r²SCAN gives a near-interface Ge vacancy in SiO$_{2}$/Si$_{0.75}$Ge$_{0.25}$(110) (Si$_{0.75}$Ge$_{0.25}$ pseudomorphic to Si) (interface 1, 2.9 Å into the Si$_{0.75}$Ge$_{0.25}$, site coordinated by 1 Ge and 3 Si, Fermi level at the valence-band maximum of Si$_{0.75}$Ge$_{0.25}$, relative to Ge) (remark: one site in one model; the defect moves or rebonds away from this site; not converged with the cell's size; not checked against measurements) a defect formation energy in charge state +2 of 3.97 eV and a defect formation energy in charge state -3 of 5.21 eV.

rev-vdW-DF2 predicts that TaF$_{5}$ adsorbed on the Al-terminated Al$_{3}$Ta(110) surface precovered with 17.2 Al atoms/nm² (in-plane cell area 1.4 nm²) has a net Bader charge of the adsorbate of -1.67 e, a ΔWF on adsorption of 0.61 eV and a harmonic ν$_{max}$ of the adsorbate of 618 cm-1.

r2SCAN ΔSCF on r2SCAN+rVV10 geometries gives a C atom (bonded to H, 2 C and Hf; one of 5 alike) of intact adsorbed HfCp(NMe2)3 on fluorinated monoclinic HfO2(001), with 7.6 bridging F per nm² (coverage 0.95 per nm²) (remark: not checked against measurements; one of several forms of this termination; the surface is metastable, as it has a lower form) a shift in carbon 1s binding energy from that of carbon bonded to H, 2 C and Hf in gaseous cyclopentadienyltris(dimethylamido)hafnium of 0.14 eV, an initial-state part of the C 1s shift (relative to C bonded to H, 2 C and Hf in gaseous HfCp(NMe2)3) of 1.04 eV and a final-state part of the C 1s core-level shift relative to C bonded to H, 2 C and Hf in gas-phase HfCp(NMe2)3 of -0.90 eV.

RPBE on rescaled r2SCAN geometries predicts that one nitrogen atom captured by a single vacancy in Au in Fm-3m, No. 225 (N adjacent to 3 Au, relative to the vacancy-free host and N$_{2}$ gas) (remark: not checked against measurements) has a solution energy E$_{sol}$ excluding zero-point energy of 4.25 eV and a zero-point-corrected dissolution energy (zero-point term from r²SCAN) of 4.25 eV.

GGA-PBEsol predicts that polar orthorhombic (Pca21) ZrO$_{2}$ with Sn on 6.25% of the cation sites ((001) film, 0% biaxial strain, Zr$_{30}$Sn$_{2}$O$_{64}$ SQS cell, single domain, axis 1 = long axis, axis 3 ∥ P (fluorite reference)) (remark: not checked against measurements) has an elastic constant C$_{11}$ of 329 GPa, an elastic constant C$_{22}$ of 367 GPa, an elastic constant C$_{33}$ of 356 GPa, an elastic constant C$_{23}$ of 119 GPa, an elastic constant C$_{13}$ of 93 GPa and an elastic constant C$_{12}$ of 129 GPa.

DFT-LDA gives oxygen-deficient Al-doped rutile TiO$_{2}$ (2 Ti-site Al and 1 O vacancy in 8 f.u.) (epitaxial (101) film at 50% of the coherent strain on RuO$_{2}$, lowest in energy of the configurations tested, P1, referred to ideal rutile axes) (remark: not checked against measurements; the film keeps a shear from its dopants' order; undoped rutile TiO2 comes out much too soft; includes local shifts around the defects) an ionic contribution to the polarization based on formal charges of 11.1 μC/cm2.

rev-vdW-DF2 gives an ordered monolayer of the carboxylic acid C12H24O2 (R-COOH → RCOO* + ½ H2, R = undecyl) on bare (110)-oriented tungsten surface (coverage 4.72 molecules nm⁻², 1 per surface cell) (remark: not checked against measurements; a carboxylate has bent over, and binds through its carbon too) an average reaction energy per adsorbate (uncoated surface and gas as reference, negative = favourable) of -3.07 eV and a SAM formation energy per area vs the unfunctionalized surface and gas-phase precursor (favorable when negative) of -14.5 eV/nm².

PBE0-D3(BJ)/SMD//B3LYP-D4 gives the reaction of H$_{3}$PO$_{4}$ with Ge(OH)F$_{2}$–OSiH$_{3}$ (model compound for oxidized SiGe) that cleaves the Ge–O linkage in aqueous solution (1 M etchant, 3 more waters treated explicitly, associative channel) (remark: this method missed its lab check) a free energy of the adduct INT4 relative to the isolated reactants at 25 °C of 7.0 kJ/mol, a Gibbs free energy of the fifth transition state (Ge–O bond cleavage) relative to the separated reactants at 25 °C of 17.7 kJ/mol and a ΔG of the product complex vs. separated reactants (25 °C) of 3.2 kJ/mol.

r2SCAN on r2SCAN+rVV10 geometries gives reacted atomic O (turned into OH (with H from the slab, on C)) on SiO$_{2}$(101) (α-cristobalite, 4.9 OCH$_{3}$ nm⁻²) (coverage = 0.61/nm2) (remark: other products may be lower) a change in vacuum level on adsorption (after minus before) of 0.28 eV.

HSE06 on r2SCAN geometries predicts that an In atom (neighbours O at 2.06, 2.14, 2.16 and 2.18 Å; H at 1.88 Å; nearest metal In at 3.21 Å; 1.88 Å from the defect) at an O vacancy holding one H (charge +1; as H on metal; the missing O was bonded to 4 In; nearest metals In at 1.9 Å, In at 2.2 Å, In at 2.2 Å, In at 2.7 Å and In at 3.4 Å) in non-crystalline In$_{2}$O$_{3}$ (remark: such values missed their lab check, which had only other elements; a learned potential made the glass) has a ¹¹⁵In quadrupolar coupling constant C_Q of 182 MHz and a η (EFG) of 0.14.

LAK on r2SCAN geometries gives In-Zn-O in the amorphous phase (In:Zn at. ratio 2:1) (pristine structure) (remark: such values missed their lab check; a learned potential made the glass) a per-sample mean magnitude of the ¹⁷O nuclear quadrupole coupling constant C_Q, averaged across 8 quenched samples of 2.57 MHz, an average absolute oxygen-17 quadrupole coupling constant C_Q (smallest of 8 quenched samples) of 2.44 MHz, a mean ¹⁷O QCC magnitude (C_Q, highest of 8 quenched configurations) of 2.75 MHz, a 1σ inter-sample scatter of the mean ¹⁷O NQCC magnitude, C_Q, over 8 quenched models of 0.09 MHz, an average absolute ⁶⁷Zn quadrupole coupling constant C_Q over 8 quenched models of 21.1 MHz and a mean size of the quadrupole coupling C_Q of ⁶⁷Zn, lowest of 8 quenched samples of 20.0 MHz.

HSE gives a defect pair of a substitutional lithium impurity at the aluminum site and a substitutional gallium impurity at the aluminum site in wurtzite AlN in P6$_{3}$mc, No. 186 (charge -1, spin 1/2, about Cs symmetry, nucleus: Al with 4 N at 1.87 to 1.91 Å, 1.88 Å from the atom with the most spin, mean of 2 alike) (remark: the isotropic part lacks core polarization) a smallest-magnitude principal value of the ²⁷Al hyperfine tensor of -25.2 MHz, an intermediate-magnitude principal component of A(²⁷Al) of -28.0 MHz and a largest-magnitude principal value of the ²⁷Al hyperfine tensor of -28.8 MHz.

HSE predicts that P substituting for C close to the interface of SiO$_{2}$ with the polar 4H-SiC surfaces (in 4H-SiC, 1.2 Å from Si-face SiO$_{2}$/4H-SiC(0001) interface 1, site coordinated by 4 Si) (remark: one site in one model; one charge is only metastable; includes a wider rearrangement of the stack; its depth differs with its charge; this method missed its lab check; includes rebonding) has a ΔQ (+1/-1) of 10.5 amu^½ Å.

r2SCAN+rVV10 gives B$_{2}$H$_{6}$* on rutile TiO$_{2}$(110) fluorinated with 5.2 on-top and 5.2 bridging F per nm² (adsorbed as the whole molecule, 0.87 per square nanometre) (remark: the surface is metastable, as it has a lower form; at best metastable, as a reacted form is lower in r2SCAN+rVV10) a net Bader charge of the adsorbate of 0.02 e and a vacuum-level change caused by the adsorbate of -0.03 eV.

RPBE//rev-vdW-DF2 predicts that Mo(NH)(PF$_{3}$)_ads → Mo(PF$_{3}$)_ads + NH_ads on Mo$_{2}$N(001) (β phase, Mo/N surface termination) (remark: close to its periodic image, so may depend on the cell's size; only an estimate, as no saddle converged) has a forward activation barrier from the adsorbed reactant of 0.33 eV.

r²SCAN predicts that Pt on Si's site next to Te on Si's site in diamond cubic Si in Fd-3m (net spin 0 μB at charge +2 and 1 μB at charge +1) (remark: such barriers missed their lab check, and real ones can be far lower) has a Marcus barrier height for electron trapping at the defect with charge +2 of 0.88 eV, a classical hole-capture energy barrier from the crossing of the configuration-coordinate curves, initial charge +1 of 0.00 eV and a nonradiative hole capture barrier in the Marcus approximation, charge state +1 before capture of 0.00 eV.

DFT-LDA predicts that a (111) superlattice of perovskite CaTiO3 and CaZrO3 (1 and 1 cation planes in turn, stress-free, space group P21/c, pseudocubic axes a ≤ b ≤ c) (remark: the same calculation in r2SCAN+rVV10 missed its lab check) has a frequency of the a-polarised soft phonon of 122 cm-1, a soft-mode wavenumber along b of 195 cm-1, a frequency of the soft mode polarized along c of 195 cm-1, a relative weight of the soft mode in the phonon part of the permittivity (E ∥ a) of 0.29, a soft-mode share of the b-axis lattice permittivity of 0.35 and a relative weight of the soft mode in the phonon part of the permittivity (E ∥ c) of 0.35.

RPBE at r2SCAN's lattice gives a defect pair of a substitutional phosphorus impurity at the nitrogen site and a substitutional manganese impurity at the gallium site in wurtzite GaN (charge +2, C3v symmetry, local vibrational mode: the 2nd highest of 2, 2-fold degenerate, in a phonon gap) (remark: its lab check passed, but had no case like this) a harmonic vibrational frequency of 413 cm-1.

ωB97M-V/SMD//B3LYP-D4 gives the aqueous cleavage of the Si-O bond of Si-OH at a corner of the cage Si4O6, whose other corners bear H (a cluster model of SiO2) by water (helped by H3PO4) (1 M etchant, 3 more waters treated explicitly, associative channel) (remark: this method missed its lab check; a structure keeps a stray imaginary mode) an activation free energy at 25 °C (largest rise from the reactants or any earlier minimum) of 58.9 kJ/mol, a base-10 logarithm of the per-bond Eyring rate in s⁻¹ at 25 °C and an etchant concentration of 1 mol L⁻¹ of 2.5 and a log k$_{2}$ (Eyring, per bond, k$_{2}$ in M⁻¹ s⁻¹, 25 °C, infinite dilution) of 2.5.

r²SCAN gives an O atom (bonded to 3 In and 1 Ga; 3.99 Å from the defect) at an O vacancy (charge 0; the missing O was bonded to 3 In; nearest metals In at 1.7 Å, In at 2.0 Å, In at 2.2 Å, In at 3.2 Å and In at 3.3 Å) in In-Ga-O in the amorphous phase (In:Ga at. ratio 2:1) (remark: not checked against measurements; a learned potential made the glass; with the core hole its sign may differ) an O 1s binding energy shift in the initial-state approximation, relative to the O mean in the pristine film of -0.13 eV and an O 1s binding energy shift in the initial-state approximation, relative to the same atom without the defect of 0.06 eV.

r2SCAN-D4//ωB97X-D3(BJ) predicts that the exchange reaction TaH$_{2}$Br$_{3}$(g) + BH$_{3}$(g) → TaH$_{3}$Br$_{2}$(g) + BH$_{2}$Br(g) (remark: not checked against measurements) has an enthalpy of reaction at 298 K of 71.0 kJ/mol.

rev-vdW-DF2 gives Al/Ru-terminated RuAl(110) with adsorbed RuO (remark: some starts fell apart, so it may be short-lived) a net Bader charge of the adsorbate of -0.67 e, a ΔWF on adsorption, 1.01 nm² per adsorbate of 0.72 eV and a harmonic ν$_{max}$ of the adsorbate of 894 cm-1.

G0W0@ωB97X-D3(BJ)//ωB97X-D3(BJ) gives gaseous Ru(NMe2)3 (name: tris(dimethylamido)ruthenium) (remark: not checked against measurements) a negative of the energy of occupied level 13 relative to vacuum, counted from the highest, degenerate levels grouped of 15.4 eV, a negative of the energy of occupied level 14 relative to vacuum, counted from the highest, degenerate levels grouped of 19.6 eV, a negative of the energy of occupied level 15 relative to vacuum, counted from the highest, degenerate levels grouped of 22.5 eV and a negative of the energy of occupied level 16 relative to vacuum, counted from the highest, degenerate levels grouped of 26.8 eV.

r2SCAN+rVV10 predicts that the band of the skeletal bend at N bonded to two C and two Ru (mixed with the rock of CH3 bonded to N; symmetric Ru-N stretch of N bonded to two C and two Ru; the highest in wavenumber of 3 such; one mode per cell) at the reacting site before the step NMe2* → NMe* + CH3* (earlier: NMe2 is adsorbed alone) on Ru(0001) with no preadsorbed species (in-plane cell area of 1.0 nm²) (remark: not checked against measurements) has an integrated IR absorption intensity per cell, polarised along the surface normal of 0.1 km/mol.

transition-state theory with Eckart tunneling on ωB97M-V//ωB97X-D3(BJ) gives GeCl4 + (CH3)2NNH2 → GeCl3NHN(CH3)2 + HCl (gas-phase protonolysis) (remark: this method missed its lab check on rates) a log10 of the bimolecular rate constant in cm³/(molecule·s) at 100 °C (high-pressure limit) of -23.2, a log10 of the bimolecular rate constant in cm³/(molecule·s) at 200 °C (high-pressure limit) of -21.5, a log10 of the bimolecular rate constant in cm³/(molecule·s) at 300 °C (high-pressure limit) of -20.4 and a log10 of the bimolecular rate constant in cm³/(molecule·s) at 400 °C (high-pressure limit) of -19.6.

r2SCAN on r2SCAN+rVV10 geometries predicts that the 7-cation-layer free-standing (0001) slab of hexagonal wurtzite AlN (P63mc) (2×2 supercell, 3 × (OH⁻ on the +P face, H⁺ on the −P face), 1 Sc_Al per 33 Å² cell in the outermost −P cation layer) (remark: not checked against measurements) has a solution energy (taking up rock-salt ScN and giving off wurtzite AlN) of 1.559 eV per Sc.

LAK on r2SCAN geometries predicts that a Ga atom (bonded to 5 O; to 4 O without the defect; 2.44 Å from the defect) at an O vacancy holding two H (charge +2; as one H on metal and a hydroxyl; the missing O was bonded to 1 In and 2 Ga; nearest metals Ga at 1.9 Å, In at 2.2 Å, Ga at 2.5 Å, Ga at 2.8 Å and Ga at 3.6 Å) in In-Ga-O in the amorphous phase (In:Ga at. ratio 1:2) (remark: such values missed their lab check; a learned potential made the glass) has a ⁷¹Ga quadrupole coupling C_Q (eQV_zz/h) of -16.6 MHz.

optB86b-vdW predicts that an antiparallel bilayer of GaS sliding from AbbA BaaB to AbbA CbbC stacking (stacking written from the bottom layer up, anion sites capitalized) (remark: not checked against measurements; this method probably binds layers somewhat too strongly) has an interlayer binding energy (in AbbA CbbC stacking) of 19.06 meV/Å², an E$_{b}$,slide out of AbbA CbbC stacking of 13.30 meV per unit cell, a sliding barrier per area (out of AbbA CbbC stacking) of 1.191 meV/Å² and a sliding barrier out of AbbA BaaB stacking of 12.86 meV per unit cell.

LAK on r2SCAN geometries gives an O atom (bonded to 4 In at 2.11 to 2.23 Å) in In-Ga-O in the amorphous phase (In:Ga at. ratio 3:1) (undefected host, quenched structure no. 6) (remark: such values missed their lab check; a learned potential made the glass) a ¹⁷O quadrupole coupling C_Q (eQV_zz/h) of 2.37 MHz.

r²SCAN gives platinum in an interstitial position in normal spinel MgAl$_{2}$O$_{4}$ (remark: the guest may have taken a host atom's site) a Bader charge of the Pt atom in charge state +4 of 1.58 e and a Bader charge of the Pt atom in charge state -2 of -1.68 e.

transition-state theory with Eckart tunneling on PBE0-D3(BJ)//ωB97X-D3(BJ) gives the gas-phase abstraction reaction of Br atoms with B(CH$_{3}$)$_{3}$ to give B(CH$_{2}$)(CH$_{3}$)$_{2}$ and HBr a log10 of the bimolecular rate constant in cm³/(molecule·s) at 100 °C (high-pressure limit) of -13.9, a log10 of the bimolecular rate constant in cm³/(molecule·s) at 200 °C (high-pressure limit) of -13.3, a log10 of the bimolecular rate constant in cm³/(molecule·s) at 300 °C (high-pressure limit) of -12.9 and a log10 of the bimolecular rate constant in cm³/(molecule·s) at 400 °C (high-pressure limit) of -12.6.

r2SCAN with HSE06 band edges predicts that a substitutional selenium impurity at the oxygen site in wurtzite BeO (remark: an unsure finite-size correction; a charge may not be stable; the host's gap may be too narrow) has a (+4/+3) transition level above the valence band of 0.81 eV, a (+4/+3) transition level below the conduction band of 8.75 eV, a (+3/+2) triple donor level above the valence band of 0.98 eV and a (+3/+2) triple donor level below the conduction band of 8.59 eV.